Simulation summary

compound; symmetry; system; method; substitutional energy [eV]
orthorhombic Pb2ScTaO6; Amm2; Al_Pb defect, 1 out of 6; PET-OMat-S+D3(BJ) (machine-learned potential); -0.52
trigonal NbMoS2Se2; P3m1; I_S defect (next to 3 Mo), -0.8% biaxial strain in the (0001) plane, 1/8 doping; PBE+D3(BJ); 0.88